Computed values

compound; space group; system; functional; remark; result
α-cristobalite SiO2(101) with 4.9 single silanols per nm²; -; "C atom (in C12H14Y; bonded to 3 C and Y; one of 2 alike) of the adsorbed product of the step O-H* + Y(MeCp)3 → O-Y(MeCp)2* + MeCpH, coverage 0.61 per nm²"; r²SCAN ΔSCF on r²SCAN+rVV10 geometries; "not checked against measurements; the product may have lower forms"; "core-level C 1s binding-energy shift (relative to C bonded to 3 C and Y in gaseous Y(MeCp)3) -0.27 eV; initial-state part of the C 1s shift (relative to C bonded to 3 C and Y in gaseous Y(MeCp)3) 0.19 eV; final-state (screening) part of the C 1s shift (relative to C bonded to 3 C and Y in gaseous Y(MeCp)3) -0.46 eV"
Se-substituted GaSb (F-43m, Sb-site dopant fraction 6.25%, dopant concentration 1.1×10²¹ cm⁻³); -; without spin-orbit coupling, r2SCAN+rVV10 cell size and shape kept as before doping, periodically spaced neutral dopants; r2SCAN; the same calculation in HSE06 missed its lab check; calculated host band gap change from the same number of free electrons alone (jellium countercharge, no dopant atoms) 0.000 eV
a-Al₂O₃/β-Ga₂O₃(2̄01); -; "O atom (bonded to 3 Al at 1.77 to 1.83 Å; 3.6 Å from the defect's centre; 1.0 Å into the amorphous Al2O3 from the interface) at interstitial H (charge -1; 1.1 Å into the amorphous Al2O3 from the interface) in a stack"; HSE06 ΔSCF; "atoms' shifts narrowly missed their lab check; one small model of the interface; the glass has partly ordered; includes this model's interface dipole"; O 1s core-level shift (CLS) relative to the mean line inside the defect-free β-Ga₂O₃ -0.61 eV
elementary step SiH₃Cl* → SiH₂Cl* + H* on CoSi(100) (Co/Si termination) precovered with 1.9 ethylcyclopentadienyl (EtCp) per nm²; -; simulation cell of 1.56 nm² in the surface plane; rev-vdW-DF2; "this method missed its lab check on clean surfaces' barriers; it may split as it lands"; activation barrier relative to the adsorbed reactant 0.47 eV
a single In adatom on Re(0001); -; -; r²SCAN+rVV10; this method missed its lab check on barriers; ΔE_hop, easy direction 0.112 eV
gas-phase ion-pair formation e⁻ + Hf(OMe)4(PMe3) → Hf(OMe)3(PMe3)⁺ + OCH3⁻ + e⁻; -; -; r²SCAN-D4//ωB97X-D3(BJ); not checked against measurements; minimum energy thermochemically required for the reaction at 0 K 7.31 eV
Os; P6₃/mmc, hexagonal; N trapped at a vacancy, N in 3-fold Os coordination; r2SCAN; rough, from a coarse k-mesh; trace of the relaxation volume tensor 0.0 Å^3
alpha-Al₂O₃; R3̄c, rhombohedral; Be dopant on an Al site, charge 0, spin 1/2, about C1 symmetry, nucleus: Al with 6 O at 1.86 to 2.00 Å, 2.0 Å from the atom with the most spin; DD-PBE0 on HSE06 geometries; the isotropic part lacks core polarization; "²⁷Al Fermi contact coupling A_iso -11.5 MHz; b(²⁷Al) = (A∥ − A_iso)/2 1.00 MHz"
CH₃NC(CH₃)NCH* → CH₃NC(CH₃)N* + CH* on Al-terminated NiAl(100); -; -; rev-vdW-DF2; not checked against measurements; ΔE_rxn (species adsorbed separately) -1.32 eV
Rh; Fm3̄m, cubic; Al-N pair (Al on Rh's site and interstitial N), 108 atoms in the defect-free supercell; RPBE on rescaled r²SCAN geometries; not checked against measurements; maximum binding energy among the configurations examined (attraction positive) 0.121 eV
In-Ga-Zn oxide (amorphous, 5:1:6 metal atomic ratio); -; O atom (neighbours Ga at 1.82 Å (which has 5 O), Zn at 1.94 Å (4 O), In at 2.10 Å (6 O)), defect-free quenched configuration #6; r²SCAN ΔSCF; "not checked against measurements; a learned potential made the glass"; O 1s binding energy relative to the average for oxygen in the defect-free film 0.00 eV
3C-CSi; -; Co dopant on a Si site, 3C polytype, charge -1, spin 2, about D2d symmetry, nucleus: Si with 4 C at 1.88 to 1.89 Å, 6.16 Å from the atom with the most spin, mean of 4 alike; HSE06; -; "atomic spin population (Voronoi partitioning) 0.002 electrons; integrated p spin density inside the atomic PAW sphere 0.001 electrons"
amorphous ternary oxide containing indium and gallium in a mole ratio of 1 to 2; -; "Ga atom (bonded to 5 O; 3.53 Å from the defect) at interstitial H (charge +1; as a hydroxyl; nearest metals Ga at 2.4 Å, In at 2.6 Å, Ga at 3.1 Å, Ga at 3.2 Å and In at 3.2 Å)"; LAK on r²SCAN geometries; "such values missed their lab check; a learned potential made the glass; includes a lasting rearrangement of the glass"; ⁷¹Ga quadrupolar coupling constant C_Q -11.0 MHz
argutite (GeO₂); -; Co dopant on a Ge site, total magnetization (μB): 2 for q = -1, 3 for q = -2, metastable minimum for q = -1; DD-r²SCAN; "a lower electronic state was found; such values missed their lab check"; "reorganization energy in charge state -1, from the optimized geometry of charge state -2 1.10 eV; dimensionless Huang–Rhys coupling constant S for the defect relaxing in charge state -1 from its charge -2 geometry 15; effective phonon frequency ħΩ for charge state -1 in the -1/-2 configuration coordinate diagram 67 meV; reorganization energy in charge state -2, from the optimized geometry of charge state -1 1.19 eV; dimensionless Huang–Rhys coupling constant S for the defect relaxing in charge state -2 from its charge -1 geometry 16; effective phonon frequency ħΩ for charge state -2 in the -1/-2 configuration coordinate diagram 67 meV"
freestanding monolayer h-BN; -; one impact of a neutral 5 eV H atom, incident along the normal, on a line that passes 0.71 Å from B at the top and 0.73 Å from N at the top, slab at 0 K, at the moment of the greatest force on the projectile; RPBE on r²SCAN geometries; "not checked against measurements; one trajectory, not a mean"; potential energy with respect to the substrate at rest and the projectile at infinite separation 4.62 eV
amorphous ternary oxide containing gallium and zinc in a mole ratio of 1 to 2; -; "metal with a share of the trapped electrons at an O vacancy holding one H (charge -1; with two electrons trapped on metals)"; LAK on r²SCAN geometries; "such values missed their lab check; a learned potential made the glass; some sites may ionize in a larger cell; some sites include a lasting rearrangement of the glass; most sites are probably less stable than at charge +1"; "absolute ⁶⁷Zn C_Q (mean of 25 sites where that metal is Zn) 25.3 MHz; smallest magnitude of C_Q = e²qQ/h for ⁶⁷Zn among 25 sites where the species is Zn 12.4 MHz; largest absolute ⁶⁷Zn quadrupole coupling constant C_Q among 25 sites occupied by Zn 44.7 MHz; 1σ scatter of absolute ⁶⁷Zn C_Q values over 25 sites occupied by Zn 8.9 MHz; mean magnitude of the nuclear quadrupole coupling constant C_Q of ⁶⁷Zn over the 3 sites bonded to 2 O 42.2 MHz; mean magnitude of the nuclear quadrupole coupling constant C_Q of ⁶⁷Zn over the 21 sites bonded to 3 O 22.8 MHz"